Computed values

RhSn2 (I4/mcm), Ir at the Rh position, 1 out of 8; N12; density of electronic states g(E) within roughly 0.4 eV on either side of the Fermi level 0.377 states/eV per atom
(0 1 0) La3In2Ga2 surface (C2/m), 10.4 Å thick layer; PET-OMat-S (machine-learned potential); E_surf 0.80 J m-2
(1 1 0) GdPdBi surface (F-43m), 4.7 Å thick layer; PBEsol+SOC; maximum site-projected spin moment 6.717 μB; magnitude of the largest atomic orbital magnetic moment 0.161 μB
ordered Cd0.375Zn0.625O (P3m1), Al at the Zn position (site 5 of 5), 1 out of 15; r²SCAN; a 3.335 Å; c 22.06 Å; doped-site bond distance d_avg, averaged over the 4 nearest neighbours 1.808 Å; change in average atomic volume -0.566 %
ordered Na0.25Li0.75O (Cm); r²SCAN; CBM effective mass 1.17 m_0
(1 0 1) Fe8Si surface (I4/mmm), 9.3 Å thick layer; vdW-DF-cx; density of electronic states g(E) within roughly 0.2 eV on either side of the Fermi level 1.015 states/eV per atom; spin polarization near the Fermi level -23.03 %; maximum site-projected spin moment 2.812 μB
Pb3S2Se (P21/m), (010) surface, 6.3 Å film; r²SCAN; ionization potential (IP) 4.69 eV
(0 0 1) RuPt2 surface (I4/mmm), 11.7 Å thick layer; r²SCAN+SOC; density of electronic states g(E) within roughly 0.2 eV on either side of the Fermi level 1.217 states/eV per atom
(1 1 0) La3NTeSe surface (P2_1/m), 11.4 Å thick layer; DFT-LDA; WF 2.95 eV
V5Se2S2 (C2/m); PBEsol+DMFT; largest paramagnetic-state d-shell local moment at long times 0.313 μB; maximum instantaneous local moment of a d shell 1.901 μB; ratio of the quasiparticle effective mass to the band mass 1.359
GaAl5As3Sb3 (Pm), neutral Al-on-Sb antisite (site 2 of 3), supercell size: 48 atoms, reference: pure elements; AM05 (remark: doubtful: it includes the strain energy of another functional's geometry); E_f 2.53 eV
TaWMo3N5 (P3m1), Mn substituting for W, 1 in 4; GGA-PBEsol; density of electronic states g(E) within roughly 0.4 eV on either side of the Fermi level 0.474 states/eV per atom; spin polarization near the Fermi level 3.33 %; maximum site-projected spin moment 2.957 μB
ordered CoGe0.625Si0.375 (R3), Pd at the Co position (site 4 of 4), 1 out of 16; r²SCAN; energy of substitution 0.17 eV
CdZn4SeTe4 (Imm2); rev-vdW-DF2; calculated minimum direct band gap 0.890 eV
Ru2IrSi3 (P4/mmm), (101) surface, 5.6 Å film; HSE (remark: doubtful); density of electronic states g(E) within roughly 0.2 eV on either side of the Fermi level 0.271 states/eV per atom
Ta4GaTe2Se2S4 (Imm2); PET-MAD-S 1.6 (machine-learned potential); formation energy per atom -0.93 eV atom⁻¹
ordered ZnS0.75Se0.25 (P6_3mc), Bi at the Se position, 1 out of 6; HSE; calculated HOMO-LUMO gap 0.000 eV
LaCu2F6 (C2/m); SevenNet-l3i5 (machine-learned potential) (remark: without LO-TO splitting); ω_max(Γ) 405 1/cm
(0 1 0) YSc5S6 surface (C2/m), 16.5 Å thick layer; BEEF-vdW; density of electronic states g(E) within roughly 0.2 eV on either side of the Fermi level 0.519 states/eV per atom
(0 0 1) K2SbBr5 surface (C2), 15.7 Å thick layer; HISS (remark: doubtful: it includes the strain energy of another functional's geometry); E_surf 0.06 J m-2
(1 0 1) PtCuGa4 surface (P4/mmm), 6.7 Å thick layer; r²SCAN+SOC (remark: doubtful); WF 4.36 eV
2H-tungsten(IV) sulfide, freestanding sheet, number of layers: 1; DFT-LDA; calculated minimum direct band gap 1.916 eV [experiment: bulk WS2 (P63/mmc): smallest direct gap 2.0 eV (300 K, A exciton transition energy, exciton binding not added)]
Cu3HgCo4S8 (R-3m); BEEF-vdW; density of electronic states g(E) within roughly 0.4 eV on either side of the Fermi level 0.345 states/eV per atom
Rh2AuIn (P4/mmm); LAK; density of electronic states g(E) within roughly 0.4 eV on either side of the Fermi level 0.812 states/eV per atom